Computed values

Compound  System  Functional  Remark  Shortest interfacial Ru-N bond, adsorbate Ru to substrate N [Å]  Shortest interfacial O-Ga bond, adsorbate O to substrate Ga [Å]  Largest Δd(Ru-O) on adsorption [Å]
RuO4 adsorbed on a bare GaN(10-10) slab  intact molecule, surface coverage 1.01 nm^-2  r2SCAN+rVV10  the gap nearly closes, so it's sensitive to the cell and method; at best metastable, as a reacted form is lower in r2SCAN+rVV10  2.09  1.90  0.155